crystal; symmetry; system; functional; surface energy [J/m^2]
(1 0 0) monoclinic Sc4O3Se2S surface; C2, No. 5; 4.4 Å thick film; r2SCAN+D3(BJ); 0.52
LiPt; P-6m2; (11-20) surface, 6.9 Å film; DFT (PBE); 1.43